DFT results

Calculations on ruthenium metal (Fm-3m, no. 225) (under equibiaxial tensile strain in the (111) plane, relaxed along the normal) with r²SCAN (remark: run without spin, though a magnetic state lies lower at the highest stress; past the first instability in r2SCAN) yield a Ru–Ru bond length (most elongated bond, biaxial strain ε = 4%) of 2.783 Å, a Ru–Ru bond length (most elongated bond, biaxial strain ε = 6%) of 2.837 Å, a Ru–Ru bond length (most elongated bond, biaxial strain ε = 8%) of 2.890 Å, a Ru–Ru bond length (most elongated bond, biaxial strain ε = 10%) of 2.944 Å, a Ru–Ru bond length (most elongated bond, biaxial strain ε = 12%) of 2.997 Å and a Ru–Ru bond length (most elongated bond, biaxial strain ε = 14%) of 3.051 Å.